{"compound": "CmSi2", "space_group": "I41/amd", "method": "DFT (r2SCAN)", "spectral extent of optical hyperbolicity [eV]": 0.00, "average interband ε₂ between 800 and 2500 nm": 54}
{"compound": "Sr₃Pd₄Si₂", "space_group": "#12", "method": "DFT (r2SCAN)", "spectral extent of optical hyperbolicity [eV]": 0.86, "average interband ε₂ between 800 and 2500 nm": 25}
{"compound": "Y₂NiPd₃Ge₄", "space_group": "#115", "method": "DFT (r2SCAN)", "spectral extent of optical hyperbolicity [eV]": 0.00, "average interband ε₂ between 800 and 2500 nm": 28}
{"compound": "Mg₈Pt₂In", "space_group": "#12", "method": "DFT (r2SCAN)", "spectral extent of optical hyperbolicity [eV]": 0.00, "average interband ε₂ between 800 and 2500 nm": 56}
{"compound": "Mg₂PdAl₆", "space_group": "#164", "method": "DFT (r2SCAN)", "spectral extent of optical hyperbolicity [eV]": 0.00, "average interband ε₂ between 800 and 2500 nm": 58}
{"compound": "TiNb₄Al", "space_group": "#11", "method": "DFT (r2SCAN)", "spectral extent of optical hyperbolicity [eV]": 0.00, "average interband ε₂ between 800 and 2500 nm": 61}
{"compound": "Ni₃Zn₂Ga", "space_group": "#164", "method": "DFT (r2SCAN)", "spectral extent of optical hyperbolicity [eV]": 0.00, "average interband ε₂ between 800 and 2500 nm": 12}
{"compound": "Y₃Ni₂", "space_group": "#148", "method": "DFT (r2SCAN)", "spectral extent of optical hyperbolicity [eV]": 0.00, "average interband ε₂ between 800 and 2500 nm": 41}
{"compound": "KZr2Te6", "space_group": "Amm2", "method": "r2SCAN+rVV10", "spectral extent of optical hyperbolicity [eV]": 1.11, "average interband ε₂ between 800 and 2500 nm": 3.5}
{"compound": "Y6Rh2In", "space_group": "Immm", "method": "DFT (r2SCAN)", "spectral extent of optical hyperbolicity [eV]": 0.00, "average interband ε₂ between 800 and 2500 nm": 36}
{"compound": "SrMgAg₂Ge", "space_group": "#44", "method": "DFT (r2SCAN)", "spectral extent of optical hyperbolicity [eV]": 0.00, "average interband ε₂ between 800 and 2500 nm": 17}
{"compound": "Zr₄MoPd₃", "space_group": "#123", "method": "DFT (r2SCAN)", "spectral extent of optical hyperbolicity [eV]": 0.00, "average interband ε₂ between 800 and 2500 nm": 42}
{"compound": "NbVNiRh", "space_group": "#47", "method": "DFT (r2SCAN)", "spectral extent of optical hyperbolicity [eV]": 0.00, "average interband ε₂ between 800 and 2500 nm": 55}
{"compound": "LaNiAuGa₂", "space_group": "#129", "method": "DFT (r2SCAN)", "spectral extent of optical hyperbolicity [eV]": 0.00, "average interband ε₂ between 800 and 2500 nm": 38}
{"compound": "TiPdZn", "space_group": "P4/nmm", "method": "DFT (r2SCAN)", "spectral extent of optical hyperbolicity [eV]": 0.00, "average interband ε₂ between 800 and 2500 nm": 30}
{"compound": "NbPtAu", "space_group": "Cmcm", "method": "DFT (r2SCAN)", "spectral extent of optical hyperbolicity [eV]": 0.00, "average interband ε₂ between 800 and 2500 nm": 48}